According to r2SCAN+U, MnFeTi2O6 (P1) has a Néel transition temperature of 27 K, a mean-field transition temperature T_MF of 72 K, a Θ_CW of -35 K, a bandwidth of spin-wave excitations of 11 meV and a maximum spin-wave velocity of 2.5 km s⁻¹.

At the r2SCAN level, CaPd2In (No. 194) shows a Pd NQCC (absolute value) of 14.5 MHz, a maximum palladium nuclear quadrupole resonance (NQR) frequency of 4.34 MHz, a principal EFG component V_zz at the In site of 17.8 ×10²¹ V/m², an In-site field-gradient asymmetry parameter of 0.00, an In NQCC (absolute value) of 333 MHz and a maximum indium nuclear quadrupole resonance (NQR) frequency of 55.5 MHz.

According to r2SCAN+U, LiFe(HPO3)2 (No. 122) has an electron occupation of the 3d subshell per iron atom of 5.6, an iron 3d band centre (filled states only, valence band top at zero) of -5.56 eV, an electron occupation of the 1s subshell per hydrogen atom of 1.0, a hydrogen 1s band centre (filled states only, valence band top at zero) of -3.57 eV, an electron occupation of the 3p subshell per phosphorus atom of 1.4 and a phosphorus 3p band centre (filled states only, valence band top at zero) of -5.13 eV.

At the r2SCAN+rVV10 shifted to the HSE06 gap level, Ba4TiSb4 (No. 137) shows a calculated onset–gap separation (E_onset − E_gap) of 0.06 eV, an energy at which direct absorption first reaches 10 per micrometre of 1.50 eV, a direct optical absorption coefficient α at λ = 589 nm of 32 per μm and an ideal solar cell efficiency for a 0.5 μm thick absorber with direct absorption only of 30.5 %.

At the r2SCAN+U level, Lu2Fe2O7 (Fd-3m) shows a volume-specific absorption cross-section σ_abs/V of a small sphere in H₂O (400–700 nm) of 12 μm²/μm³ and a volume-specific absorption cross-section σ_abs/V of a small sphere in H₂O (700–1350 nm) of 14 μm²/μm³.

According to r2SCAN, LaCoRhAs2 (No. 129) has an average Bader charge of La of 1.56 e, an average Bader charge of Co of -0.13 e, an average Bader charge of Rh of -0.38 e and an average Bader charge of As of -0.52 e.

According to r2SCAN+rVV10, Li2SrPaCl8 (No. 65) has an E_hull of 73 meV/atom, a cohesive energy per atom of 4.20 eV atom⁻¹, a theoretical density of 3.16 g/cc and a formation energy per atom including spin-orbit coupling of -2.324 eV atom⁻¹.

According to r2SCAN, Zr2V3Mo (No. 166) has a net spin moment of 0.06 μ_B/atom.

At the r2SCAN level, NiPdPtAu (No. 99) shows an electron occupation of the 5d subshell per gold atom of 9.7 and an Au 5d-band center vs. E_F (occupied states) of -4.26 eV.

At the r2SCAN level, 2H-LiNbSe2 shows a Nb–Se nearest-neighbor distance of 2.62 angstrom and a Li–Se nearest-neighbor distance of 2.67 angstrom.

According to r2SCAN shifted to the HSE06 gap+SOC, BiSF (No. 62) has a calculated onset–gap separation (E_onset − E_gap) of 0.12 eV, an energy at which direct absorption first reaches 10 per micrometre of 2.54 eV, a direct optical absorption coefficient α at λ = 589 nm of 0.00 per μm and an ideal solar cell efficiency for a 0.5 μm thick absorber with direct absorption only of 15.2 %.

At the r2SCAN level, Zr2P (No. 65) shows a heat of formation of -1.19 eV atom⁻¹.

According to r2SCAN, Pt12In3Bi (P4/mmm) has a density of states at the Fermi level with spin-orbit coupling of 0.43 per eV per atom.

According to r2SCAN+rVV10, K3NdAs2S8 (No. 15) has an electron effective mass at 12° from [101] of 0.80 m_0, an electron effective mass along [10−1] of 0.99 m_0 and an electron mass parallel to the b-axis of 1.2 m_0.

At the r2SCAN level, Cu4MnS5 (I-4) shows a heat of formation of -0.44 eV atom⁻¹.

According to r2SCAN, RaAl(BO3)F2 (No. 190) has an electron density-of-states effective mass of 0.41 m_0, a 300 K effective density of conduction-band states N_C of 6.7e+18 cm⁻³, an energy offset of the second conduction band from the first of 1.72 eV, a hole effective mass of 6.3 m_0, a density of states effective mass of holes of 18 m_0 and a hole effective density of states (Nv) at 300 K of 2e+21 cm⁻³.